{"compound": "In2SeS", "space_group": "P63mc", "system": "nanosheet, 3-layer-thick film", "method": "LAK", "remark": "doubtful", "IP [eV]": 6.3}
{"compound": "Ge2TeSe", "space_group": "Pmc21", "system": "nanosheet, layer count 1", "method": "rev-vdW-DF2", "mh* (harmonic average over directions) [m0]": 0.218}